Simulation summary

Crystal & Symmetry & Case & Functional & Result \\
\hline
ScGe$_{2}$SbSe$_{5}$ & Cm, monoclinic & - & GGA-PBEsol & ΔE$_{f}$ -0.62 eV atom⁻¹ \\
Sc$_{2}$Te & I4/mmm, tetragonal & -3% biaxial strain in the (001) plane & HISS & near-Fermi-level density of states (DOS, window half-width ≈ 0.2 eV) 0.643 states/eV per atom; strain energy E$_{s}$ 20.92 meV atom⁻¹; mean in-plane normal stress in the tension-positive convention -5.386 GPa \\
PdPtSe$_{2}$ & Pmmm, orthorhombic & - & GGA-PBEsol & calculated band gap 0.00 eV \\
Li2Tl2STe2Se & C2 & - & MACE-MPA-0+D3(BJ) (machine-learned potential) & G$_{VRH}$ 9.94 GPa; VRH Young's modulus 26.97 GPa; max. Γ phonon freq. (computed cell) 398.3 1/cm; ΔE$_{mix}$ vs. C2 Li$_{2}$Tl$_{2}$STe$_{3}$ and C2 Li$_{2}$Tl$_{2}$SSe$_{3}$ 6.383 meV atom⁻¹; ν$_{H}$ 0.357; speed of sound (longitudinal, polycrystalline) 2.778 km s⁻¹ \\